Simulation summary

Calculations on an N dangling bond (backed by two Si) near the interface of Si3N4 on the polar faces of GaN (2.4 Å into the amorphous Si3N4 from interface 2, the N face, (000-1), of GaN against Si3N4, total charge 0, reaction: N-H + H′2 → N-H′ + HH′) with HISS (remark: one path at one site in one model; an end point may not be fully relaxed; the path dips below its start; not checked against measurements) yield an energy of the initial state relative to the neutral passivated site alone and H2 in the gas of 0.34 eV.